Compound, Symmetry, Case, Method, Calculated band gap [eV], lab value
SnSe, "Fmm2, #42", under 2 GPa, DFT-HSE06, 0.00, "SnSe (orthorhombic distorted rock salt) at ambient pressure: band gap 0.9 eV (300 K, indirect)"